Simulation summary

| crystal | symmetry | case | functional | VBM depth below vacuum [eV] |
|---|---|---|---|---|
| cadmium zinc oxide CdZnO2 | Pmc21, #26 | (010) slab, 12.0 Å thick film | DFT-PBEsol | 5.63 |
| strontium difluoride (SrF2) | - | (111)-oriented film, ~10 Å thick, outermost F replaced by H | revPBE+D3(BJ) | 5.59 |
| rubidium palladium platinum carbide Rb4PdPtC4 | C2/m, #12 | (010) slab, 10.7 Å thick film | DFT-PBEsol | 2.25 |
| 2H delafossite copper(I) gallium oxide | - | (10-10) slab, 12.7 Å thick film | DFT-PBEsol | 4.98 |
| magnesium cadmium zinc oxide Mg2CdZnO4 | P3m1, #156 | (11-20) slab, 8.3 Å thick film | DFT-PBEsol | 5.68 |
| BiTaO4 | I41/amd | (110) surface, 10.6 Å film | HSE06@PBE | 8.39 |
| tetragonal silicon(IV) sulfide | - | (110) slab, 9.5 Å thick film | DFT (r2SCAN) | 7.01 |
| Ga2AsSb | P3m1 | (11-20) surface, 10.6 Å film | hybrid DFT (HSE06) | 5.14 |
| AgTlTe | Pnma | (010) surface, 7.4 Å film | DFT-PBE | 4.66 |
| lithium tantalum niobium oxide Li2TaNbO6 | R-3, #148 | (11-20) slab, 7.8 Å thick film | HSE06@PBE | 8.10 |
| platinum palladium selenide PtPdSe4 | P21/c, #14 | (010) slab, 11.8 Å thick film | DFT-PBE | 4.55 |
| Mg3Zn2HgO6 | C2 | (100) surface, 14.7 Å film | r2SCAN+SOC | 6.10 |